Simulation summary

LAK on r2SCAN geometries gives an H that isn't a hydroxyl's at an O vacancy holding one H (charge 0; with one electron trapped on metals) in a-In–Ga–Zn–O with cation ratio In:Ga:Zn = 1:1:2 (remark: not checked against measurements; a learned potential made the glass; such forms are almost never the stable ones; some sites may ionize in a larger cell; some sites have a separate and much higher structure than the next lower charge's) a ¹H A_iso, averaged over the 4 sites where it is bonded to 2 Zn of 23 MHz.
DFT (r2SCAN) gives an H that isn't a hydroxyl's at an O vacancy holding one H (charge 0; with one electron trapped on metals) in amorphous In-Ga-Zn oxide (In:Ga:Zn = 1:2:1) (remark: not checked against measurements; a learned potential made the glass; such forms are almost never the stable ones; some sites may ionize in a larger cell; some sites have a separate and much higher structure than the next lower charge's) a mean isotropic hyperfine coupling constant of ¹H over the 3 sites bonded to 1 In and 1 Zn of 48 MHz.